First-principles data

Task: estimate the HISS result for a (100)-oriented BaSrCdPBi surface [Cmc2_1] (film thickness 9.2 Å).
Answer: EA 2.76 eV

Q: What does HSE06 give for a (010)-oriented NiWO4 surface [P2/c] (film thickness 16.9 Å) (remark: not the ground state)?
A: The EA is 5.53 eV.